First-principles data

formula	symmetry	system	measured	method	remark	result
β-Sn	-	-0.8% (100) biaxial strain	-	OFR2	-	DOS near E_F (about ±0.2 eV) 0.455 states/eV per atom; ⟨v_F⟩ 12.82 10⁵ m/s; E_strain 0.763 meV per atom; average in-plane stress (σ_xx + σ_yy)/2 (tensile > 0) -0.706 GPa
Au₅Sc	No. 189	-	-	PBEsol	doubtful: the average over energy may be far from the value at the Fermi level itself, and can even change the other way	DOS near E_F (about ±0.2 eV) 0.499 states/eV per atom
Rh₂Ti	No. 65	biaxially strained by +1% in the (001) plane, cell otherwise fixed	-	HSE06	-	DOS near E_F (about ±0.2 eV) 0.462 states/eV per atom; E_strain 4.521 meV per atom; average in-plane stress (σ_xx + σ_yy)/2 (tensile > 0) 5.089 GPa
In₄NiIr	No. 123	at the lattice parameters of IrNiSn₄	-	AM05	-	DOS near E_F (about ±0.2 eV) 0.472 states/eV per atom
B1 ZrC	-	-3% (110) biaxial strain	-	MS2	-	DOS near E_F (about ±0.2 eV) 0.138 states/eV per atom; E_strain 40.63 meV per atom; average in-plane stress (σ_xx + σ_yy)/2 (tensile > 0) -17.21 GPa
Al₅Ti₄Ta	No. 123	-	-	r2SCAN	-	DOS near E_F (about ±0.2 eV) 0.716 states/eV per atom
NiAs-type CrS	-	at the lattice parameters of NbS	unstrained CrS (C2/c): ordered moment = 3.4 μB (for Cr, 77 K)	LDA	-	DOS near E_F (about ±0.2 eV) 1.287 states/eV per atom; ⟨v_F⟩ 2.050 10⁵ m/s; near-E_F spin polarization 33.89 %; maximum site-projected spin moment 2.418 μB
Sr2PtZnN	P4/mmm	on the lattice of Sr2NiZnN	-	vdW-DF3-opt2	doubtful	DOS near E_F (about ±0.2 eV) 0.613 states/eV per atom
Pd₆MgSc	No. 123	-	-	r2SCAN	-	DOS near E_F (about ±0.2 eV) 0.883 states/eV per atom
CuRuY	No. 74	+2% (001) biaxial strain	-	N12	-	DOS near E_F (about ±0.2 eV) 0.725 states/eV per atom
TiBe₂	No. 191	-	-	LDA	-	DOS near E_F (about ±0.2 eV) 0.689 states/eV per atom; ⟨v_F⟩ 3.529 10⁵ m/s
Cu₃MgB	No. 38	-	-	SCAN	-	DOS near E_F (about ±0.2 eV) 0.343 states/eV per atom
MoZrSe₃Te	No. 156	-0.5% (0001) biaxial strain	-	TPSS	-	DOS near E_F (about ±0.2 eV) 0.416 states/eV per atom
AlGa₂Zr	No. 119	-	-	WC	-	DOS near E_F (about ±0.2 eV) 0.292 states/eV per atom; ⟨v_F⟩ 7.035 10⁵ m/s
Zr₃CuN	No. 47	-	-	HSE06	-	DOS near E_F (about ±0.2 eV) 0.551 states/eV per atom
In₄NP₃	No. 160	+3% (0001) biaxial strain	-	r2SCAN	doubtful: the average over energy may be far from the value at the Fermi level itself, and can even change the other way	DOS near E_F (about ±0.2 eV) 0.043 states/eV per atom